Q: What does r2SCAN give for Mg4 O9 Sb2 (P$\bar{1}$)?
A: The calculated E$_{g}$ (direct) is 3.25 eV and the calculated energy gap including spin-orbit interaction is 3.15 eV.

Q: What does r2SCAN+rVV10 give for C$_{12}$H$_{16}$Cl$_{4}$N$_{2}$O$_{6}$Pt (P$\bar{1}$)?
A: The calculated E$_{g}$ (direct) is 1.62 eV and the calculated energy gap including spin-orbit interaction is 1.34 eV.